Computed values

K2ClBr (space group #123) was studied in WC, where its calculated E_g^dir equals 4.568 eV.
Within PBE, V_P^0 (site 4 of 4) in Al3P2As (space group #1) (simulation box of 24 atoms) is found to have a mean outward displacement of first-shell atoms from the defect site of -0.122 angstrom and a largest displacement magnitude among host-lattice atoms of 0.399 angstrom.
IrRhCo2 (space group #25) was studied in PBE (remark: doubtful), where its net spin moment equals 0.94 μB per atom.
Within PBEsol, ZnGeSn2O6 (space group #146) is found to have a static dielectric constant ε_0 of 38.6.
zinc oxide was studied in LDA, where its calculated widest band gap in the vicinity of the Fermi level equals 0.745 eV and its calculated highest occupied to lowest unoccupied eigenvalue gap equals 0.745 eV. In the lab, ZnO (P63mc) shows a band gap of 3.2 eV (300 K).
Al4YLa (space group #119) was studied in PBE, where its cell volume per atom equals 21.5 Å³ per atom.
A two-dimensional structure of BiSbSe2Te (space group #12) (thickness 1 layer) was studied in PBE+D3, where its E_vac − E_CBM equals 4.44 eV.
The (10-10) surface of ZrTi2C3 (space group P-3m1) (5.5 Å film) was studied in PBE, where its density of states within about 0.2 eV of the Fermi energy equals 0.792 states/eV per atom.
Within HSE03, Pb_Al in AlInP2 (space group #156) (site fraction 1/9) is found to have a calculated widest band gap in the vicinity of the Fermi level of 0.403 eV, a calculated highest occupied to lowest unoccupied eigenvalue gap of 0.000 eV and a maximum site-projected spin moment of 0.115 Bohr magnetons. Experiment gives Al0.5In0.5P (alloy, F-43m) a smallest direct gap of 2.61 eV (film, 6e+17 carriers per cm³, p-type cladding layer in laser structure, photoreflectance).
A neutral N vacancy (next to 2 Hf and 4 Ti) in HfTiN2 (space group P4/mmm) (32-atom cell) was studied in BLYP, where its density of states within about 0.4 eV of the Fermi energy equals 0.405 states/eV per atom.
V_Au^0 in Au6Cs4S5 (space group #157) (simulation box of 30 atoms) was studied in PBEsol, where its total magnetization of the cell equals 1 Bohr magnetons and its maximum site-projected spin moment equals 0.158 Bohr magnetons.
Within r2SCAN, rhombohedral indium(III) oxide(0001) (4.9 Å slab) is found to have a calculated electronic band gap of 1.72 eV. As measured, bulk In2O3 (corundum type, R-3c) has a band gap of 3.0 eV (approximate).